BEEF-vdW on rev-vdW-DF2 geometries run on clean Ag(111) single-crystal surface, ordered monolayer of the thiol C12H10S (R-SH → RS* + ½ H2, R = biphenyl-4-yl), 3.47 molecules per nm², 1 per cell (remark: not checked against measurements; without the metal adatoms that real thiolates bind) finished: monolayer formation energy per molecule from the uncoated substrate and the vapor (negative values favorable) = -0.80 eV
r2SCAN with semicore states run on amorphous InGaZnO_x (In/Ga/Zn molar ratio 1/1/4), Zn atom (bonded to 5 O at 1.96 to 2.18 Å), defect-free, quenched sample 4 (remark: such values missed their lab check; a learned potential made the glass) finished: zinc-67 quadrupolar coupling C_Q = -18.9 MHz
hybrid DFT (HSE06) run on Si (silicon), point defect In_Si, charge 0, spin 1/2, about Cs symmetry, nucleus: Si with 4 Si at 2.35 to 2.36 Å, 3.71 Å from the atom with the most spin, mean of 2 alike (remark: the cell is far too small for this state; the isotropic part lacks core polarization) finished: isotropic part of the ²⁹Si hyperfine tensor = -5.74 MHz, A_dip(²⁹Si) (A∥ = A_iso + 2A_dip) = -4.47 MHz
optB86b-vdW on r2SCAN geometries run on TiAl₃ (titanium trialuminide) (space group I4/mmm, no. 139), Co dissolved, rich limits set by the pure elements or spontaneous vacancies, ignoring other compounds (remark: the same calculation in r2SCAN missed its lab check; this route is in doubt) finished: Q (V_Al mechanism, equilibrium, Ti-rich, from the most stable site) = 2.77 eV, equilibrium Ea for Al-vacancy-assisted diffusion from the ground-state site, Al-rich = 4.47 eV
rev-vdW-DF2 run on the reaction cyclo[C(CH3)(NCH3)N(CH3)Si]* → SiC(CH3)(NCH3)2* on Ru(10-11) (remark: this method missed its lab check; a pose with a barely broken bond is lower; only an estimate, as no saddle converged; further bonds break past the saddle) finished: transition-state energy relative to the adsorbed reactant = 2.20 eV
PBEsol on HSE06 geometries run on all-amorphous HfO₂-on-In₃GaZn₂O₈ stack, interstitial H (charge +1; 0.2 Å into the amorphous HfO2 from the interface; nearest its centre are H at 0.0 Å, O at 1.0 Å and O at 2.1 Å) in a stack (remark: atoms' shifts narrowly missed their lab check; one small model of the interface) finished: initial-state O 1s binding energy shift due to the defect, for a single atom 3.1 Å from the defect centre = 0.18 eV, initial-state In 3d binding energy shift due to the defect, for a single atom 3.2 Å from the defect centre = 0.14 eV, change in O 1s binding energy on introducing the defect (initial-state model, single atom, lower in value of 2 kinds of site 3.6 Å from the defect centre) = 0.19 eV, defect-induced O 1s core-level binding energy shift (initial-state approximation, single atom at 3.6 Å from the defect centre, higher-valued of 2 groups there) = 0.35 eV
scalar-relativistic LDA run on an isolated pair of neutral He and Xe atoms, lowest electronic state found, relative to the separate atoms (remark: the same calculation in r2SCAN missed its lab check on noble gases' repulsion below 80 eV) finished: V(r = 1.4 Å) = 9.446 eV, V(r = 1.5 Å) = 6.985 eV, V(r = 1.6 Å) = 5.131 eV, V(r = 1.8 Å) = 2.697 eV, V(r = 2 Å) = 1.360 eV, V(r = 2.2 Å) = 0.650 eV
r2SCAN with HSE06 band edges run on cubic Y2O3 (space group Ia-3), interstitial C, in the growth that favours it most, with chemical potentials relative to the elements of 0 eV for C (remark: a lower state may be missing; not checked against measurements) finished: ΔEf(q = +2) with the Fermi energy at the VBM = -1.31 eV, ΔEf(q = +1) with the Fermi energy at the VBM = 1.69 eV, ΔEf(q = 0) with the Fermi energy at the VBM = 5.10 eV, ΔEf(q = -1) with the Fermi energy at the VBM = 8.70 eV, ΔEf(q = -2) with the Fermi energy at the VBM = 13.37 eV
rev-vdW-DF2 run on MoI2 adsorbed on Si-terminated hexagonal MoSi2(10-11) (remark: this method missed its lab check) finished: E_form (ref. Mo(s), HI(g), H₂(g)) = -2.44 eV
r2SCAN+rVV10 + SOC run on Pd replacing one Se atom in isolated 1L pentagonal PdSe₂ (remark: such values missed their lab check) finished: acceptor ionization energy (0/1-) = 1.61 eV, (0/1-) defect level below the bottom of the conduction band = -0.01 eV, (0/-1) transition level referenced to vacuum = -3.99 eV
r2SCAN-D4//PBE0-D3(BJ) run on the gas-phase reaction GeEtCl3 → GeEtCl2 + Cl finished: bond dissociation energy at 298 K (as an enthalpy) = 383.0 kJ/mol
ωB97M-V//ωB97X-D3(BJ) run on gas-phase dissociation Al(O2CH)2⁺ → Al(O2CH) + O2CH⁺ (rearranged) (remark: not checked against measurements) finished: dissociation energy at 0 K = 5.22 eV